| crystal | symmetry | lab value | theory | result |
|---|---|---|---|---|
| CoGe2MnTh | I-4m2, no. 119 | - | DFT (r2SCAN) | volumetric mass density 9.19 g/cm^3; atomization energy per atom 4.87 eV per atom; DOS(E_F) 0.336 per eV per atom |
| Ba2PtTe2 | Ibam | - | DFT (PBE) | volumetric mass density 6.68 g/cm^3; atomization energy per atom 4.05 eV per atom |
| Cu2LiTi | Fm-3m, no. 225 | - | DFT (r2SCAN) | volumetric mass density 5.73 g/cm^3; E_compound − E_competing phases 140 meV per atom; atomization energy per atom 3.47 eV per atom; DOS(E_F) 0.94 per eV per atom |
| Na2CrCl4 | P21/c | - | DFT (r2SCAN) | volumetric mass density 2.53 g/cm^3; E_compound − E_competing phases 6 meV per atom; atomization energy per atom 3.34 eV per atom |
| Ca2O12Zr5 | P-1, no. 2 | - | DFT (r2SCAN) | volumetric mass density 5.02 g/cm^3; E_compound − E_competing phases 24 meV per atom; atomization energy per atom 7.15 eV per atom |
| CsInP2 | P2_1, no. 4 | - | r²SCAN+rVV10 | volumetric mass density 4.18 g/cm^3; E_compound − E_competing phases 3 meV per atom; atomization energy per atom 3.14 eV per atom |
| CoSbS | P213 | density = 7.08 g/cm³ (ullmannite type, 298 K, high-pressure modification, X-ray density) | DFT (PBE) | volumetric mass density 7.07 g/cm^3; atomization energy per atom 3.94 eV per atom |
| CmWO3N | P1, no. 1 | - | r²SCAN+rVV10 | volumetric mass density 10.35 g/cm^3; E_compound − E_competing phases 21 meV per atom; atomization energy per atom 6.80 eV per atom |